Formula & Case & Theory & Remark & Result \\
\hline
(0001) face of 4H-SiC fully covered with OH, one on each surface Si atom & ordered monolayer of the aminosilane C15H35NSi (O-H* + R-SiMe2(NMe2) → O-SiMe2R* + HNMe2, R = undecyl), 3.05 molecules per nm², 1 per cell & r²SCAN+rVV10 on rev-vdW-DF2 geometries & this kind of calculation missed its lab check; on the hexagonally stacked one of this polytype's two terraces; such changes were mostly too negative; the uncoated slab has two close forms, which differ in work function; the reference surface relaxed to a lower form & work function shift relative to the uncoated surface, from the vacuum potential step in the absence of band bending -0.54 eV \\
bare (100) surface of TiN & ordered monolayer of the carboxylic acid C12H24O3 (R-COOH → RCOO* + ½ H2, R = 11-hydroxyundecyl), 3.74 molecules per nm², 1 per cell & BEEF-vdW on rev-vdW-DF2 geometries & this kind of calculation missed its lab check; such changes were mostly too negative & WF shift vs. uncoated substrate 0.75 eV \\
unmodified platinum (111) & ordered monolayer of the thiol C11H24OS (R-SH → RS* + ½ H2, R = 11-hydroxyundecyl), 5 molecules per nm², 1 per cell & BEEF-vdW on rev-vdW-DF2 geometries & this kind of calculation missed its lab check; such changes were mostly too negative & WF shift vs. uncoated substrate -1.88 eV \\
bare (010) facet of the β polymorph of Ga$_2$O$_3$ & ordered monolayer of the phosphonic acid C8H19O3P (R-PO(OH)2 → RPO3H* + H*, R = octyl, H* on a surface anion), 2.91 molecules per nm², 2 per cell & BEEF-vdW on rev-vdW-DF2 geometries & this kind of calculation missed its lab check; such changes were mostly too negative; protons moved, so the layer isn't quite the equation's product; includes a rearrangement of the surface & work function shift relative to the uncoated surface, from the vacuum potential step in the absence of band bending -0.98 eV \\
bare NiAl(110) & ordered monolayer of the thiol C12H26S (R-SH → RS* + ½ H2, R = dodecyl), 4.33 molecules per nm², 1 per cell & optB88-vdW on rev-vdW-DF2 geometries & this kind of calculation missed its lab check; such changes were mostly too negative; noisy by about 0.05 eV & WF shift vs. uncoated substrate -1.26 eV \\
bare WC(0001), ending in W & ordered monolayer of the thiol C8H18S (R-SH → RS* + ½ H2, R = octyl), 5.47 molecules per nm², 2 per cell & rev-vdW-DF2 & this kind of calculation missed its lab check; such changes were mostly too negative & WF shift vs. uncoated substrate -2.39 eV \\
bare tetragonal SrTiO3(001), TiO2-ended & ordered monolayer of the carboxylic acid C9H18O2 (R-COOH → RCOO* + H*, R = octyl, H* on a surface anion), 4.95 molecules per nm², 3 per cell & BEEF-vdW on rev-vdW-DF2 geometries & this kind of calculation missed its lab check; such changes were mostly too negative & work function shift relative to the uncoated surface, from the vacuum potential step in the absence of band bending -0.66 eV \\
bare α-Al2O3(0001) & ordered monolayer of the thiol C18H38S (R-SH → RS* + H*, R = octadecyl, H* on a surface anion), 3.41 molecules per nm², 2 per cell & optB88-vdW on rev-vdW-DF2 geometries & this kind of calculation missed its lab check; such changes were mostly too negative & work function shift relative to the uncoated surface, from the vacuum potential step in the absence of band bending 0.99 eV \\